At the DFT (PBEsol) level, the band of the symmetric Si-H stretch of SiH3 bonded to Ge (2 modes per cell) at the reacting site after the step Si2H6(g) → SiH3* + SiH3* (at the two atoms of one dimer (bare Ge and bare Ge)) on Si(001)-2×1 with all other surface sites capped by H (A_cell = 2.4 nm²) (remark: the product may have lower forms) shows an average bond length for the stretching mode of 1.499 Å.

According to rev-vdW-DF2, the band of the Si-O stretch of OH bonded to Si (mixed with the motion of the slab's own bonds; 2 modes per cell) at the reacting site after the step O-MoCl4* + H2O → O-MoCl3(OH)* + HCl (earlier: MoCl5 binds at O-H and loses Cl as HCl) on α-cristobalite SiO2(101) surface with 4.9 single silanol groups per nm² (A_cell = 1.6 nm²) (remark: the product may have lower forms) has an average bond length for the stretching mode of 1.644 Å.